Simulation summary

monoclinic Ti2ZrMoS8 (space group #10), uniaxial strain ∥ [100]: -2.25% by LDA → net magnetization 0.00 μ_B/atom
rhombohedral Fe7Re6 (space group #166) by mBEEF → net magnetization 0.68 μ_B/atom
TiMnAu6 (space group C2/m) by HSEsol → net magnetization 0.70 μ_B/atom
rhombohedral Mo3Co3Cu (space group #160), under 4 GPa by GGA-PBEsol → net magnetization 0.29 μ_B/atom
tetragonal U2RuGa8 (space group #123), +2.4% [001] uniaxial strain, lateral dimensions fixed by r²SCAN (remark: not the ground state; doubtful) → net magnetization 0.46 μ_B/atom
orthorhombic Ba4NiAsO8 (space group #65), same cell size and shape as Ba4NiSbO8 by GGA-PBEsol → net magnetization 0.07 μ_B/atom
VPt4S6Se4 (space group P3m1) by rev-vdW-DF2 → net magnetization 0.08 μ_B/atom
Co5Ni3 (space group I-4m2) by GGA-PBEsol → net magnetization 1.27 μ_B/atom
monoclinic Rb2Mn2Nb4O13 (space group #12) by r²SCAN → net magnetization 0.48 μ_B/atom
tetragonal Ti2WMn3 (space group #123) by BEEF-vdW → net magnetization 0.09 μ_B/atom
hexagonal Mn3ZnC2 (space group #194), AFM, alternating (11-20) planes by GGA-PBEsol → net magnetization 0.00 μ_B/atom
cubic TaCo2 (space group #227), under biaxial strain of +1.5% in the (001) plane by MS0 → net magnetization 0.90 μ_B/atom
trigonal MoVTe4 (space group #164), +2% biaxial strain in (0001), no Poisson relaxation by SCAN+rVV10 → net magnetization 0.17 μ_B/atom
Nb2ReS4Se2 (space group P3m1) by r²SCAN+D3(BJ) (remark: doubtful: a missing or small moment may come from starting with too little spin, or none) → net magnetization 0.07 μ_B/atom
C12H20CoN2O12 (space group C2/m), at 0.5 GPa by vdW-DF-C09 → net magnetization 0.06 μ_B/atom
tetragonal CrAg5P (space group #123) by r²SCAN (remark: not the ground state) → net magnetization 0.66 μ_B/atom